* tetragonal Zr$_2$HfSiO$_8$ in I$\bar{4}$, tetragonal: DFT (PBEsol) (remark: doubtful) m$_e$* 2.72 m_0
* NiO2 in R-3m, +2.4% biaxial strain in the (0001) plane, other dimensions held: PBE+D3(BJ) m$_e$* 1.06 m_0
* trigonal CdZnSSe in P3m1, trigonal, [0001] axis strained uniaxially by +2.4%: DFT (PBEsol) m$_e$* 0.08 m_0
* monoclinic CdZnNb$_2$S$_7$ (cadmium zinc niobium sulfide) in C2, monoclinic: DFT (PBE) (remark: doubtful) m$_e$* 1.25 m_0